Computed values

r²SCAN predicts that the (100) surface of LiCu7Ga8O16 (P1) has a surface energy per unit area of 1.00 J/m2.